Computed values

formula; case; theory; remark; nuclear quadrupole coupling constant C_Q of ⁶⁷Zn [MHz]; η (EFG)
a-InGaZnO4 obtained at a quenching rate of 3 K ps⁻¹; "Zn atom (bonded to 4 O and 1 H; to 4 O without the defect; 1.77 Å from the defect) at an O vacancy holding one H (charge +1; as H on metal; the missing O was bonded to 1 In, 1 Ga and 2 Zn; nearest metals Zn at 1.7 Å, Zn at 1.8 Å, Ga at 2.1 Å, In at 3.0 Å and Zn at 3.2 Å)"; r²SCAN; "such values missed their lab check; a learned potential made the glass; includes a lasting rearrangement of the glass; the sign means little, as η is near 1"; -10.7; 1